DFT results

Task: estimate the HSE06 on r2SCAN geometries result for an O atom (bonded to 1 In, 1 Ga and 1 Zn; 2.84 Å from the defect) at an O vacancy (charge 0; the missing O was bonded to 1 In, 2 Ga and 1 Zn; nearest metals Ga at 1.5 Å, Ga at 1.7 Å, Zn at 2.2 Å, In at 2.4 Å and Ga at 3.5 Å) in amorphous form of InGaZnO$_{4}$ (remark: such values missed their lab check; a learned potential made the glass).
Answer: NQCC C_Q for ¹⁷O 5.63 MHz